First-principles data

Sc3AlO (space group P63/mmc)
functional: HSE12
average volume per atom: 17.0 Å³ per atom